Computed values

PET-OMat-S (machine-learned potential) gives Ni1 Si4 Zr1 [R-3m] a volume of 16 Å³ per atom.
PBE predicts that Na4 O4 Si1 [P-1] (-1% strain applied along the [010] axis) has a longest distance from Na to its first shell of neighbours of 2.490 Å and a mean transverse strain of 0.245 %.
PBEsol predicts that ordered MgS0.5Te0.5 [P3m1] (biaxial ε_∥ = +2%, (11-20) plane) has a strain normal to the (11-20) plane of -1.909 %.
MACE-MPA-0+D3(BJ) (machine-learned potential) predicts that ordered Zr0.75Ti0.25O2 [P-4m2] has a volume of 11 Å³ per atom.